{"compound": "one argon atom on suspended monolayer 1H-MoSe2 with a single top-side selenium vacancy", "method": "transition-state theory on r2SCAN+rVV10", "remark": "not checked against measurements; bonds of the sheet break open; new bonds form within the sheet; rough, by a factor of ten or more; no tunnelling", "log10 of the rate of crossing the barrier through the sheet in s⁻¹ (per opening, from the gas at 1 bar, 25 °C)": -130.3, "log10 of the prefactor for crossing the barrier through the sheet in s⁻¹ (per opening, from the gas at 1 bar, 25 °C)": 5.6, "log10 of the rate of crossing the barrier through the sheet in s⁻¹ (per opening, from the gas at 1 bar, 400 °C)": -54.4, "log10 of the prefactor for crossing the barrier through the sheet in s⁻¹ (per opening, from the gas at 1 bar, 400 °C)": 5.8}
{"compound": "one B atom on free-standing monolayer 1H-WSe2 with a double Se vacancy spanning both faces at minimum separation", "method": "transition-state theory on rev-vdW-DF2 on r2SCAN+rVV10 geometries", "remark": "not checked against measurements; bonds of the sheet break open; only between two bound sites, not for getting free; leaving the opening costs more; rough, by a factor of ten or more; no tunnelling", "log10 of the rate of crossing the barrier through the sheet in s⁻¹ (from where it lands, 25 °C)": 4.3, "log10 of the rate of crossing the barrier through the sheet in s⁻¹ (from where it lands, 400 °C)": 9.1}
{"compound": "one O atom on free-standing graphene with a four-atom hole (one C and its three neighbours) whose 6 rim atoms each carry one H", "method": "transition-state theory on HSE06-D3(BJ) on r2SCAN+rVV10 geometries", "remark": "not checked against measurements; only between two bound sites, not for getting free; rough, by a factor of ten or more; no tunnelling", "log10 of the rate of crossing the barrier through the sheet in s⁻¹ (from where it lands, 25 °C)": -38.6, "log10 of the rate of crossing the barrier through the sheet in s⁻¹ (from where it lands, 400 °C)": -9.6}